DFT results

Nb2Ir2In [P4/mbm], (101) surface, 9.6 Å film by rev-vdW-DF2 (remark: doubtful: it includes the strain energy of another functional's geometry) → surface energy 2.38 J/m²